DFT results

With HSE06 on r²SCAN geometries, we obtain for a Ga atom (bonded to 4 O at 1.84 to 1.88 Å) in amorphous In-Ga-Zn oxide (In:Ga:Zn = 1:4:1) (defect-free, quenched sample 6) (remark: such values missed their lab check; a learned potential made the glass) a ⁷¹Ga quadrupolar coupling constant C_Q of -9.2 MHz.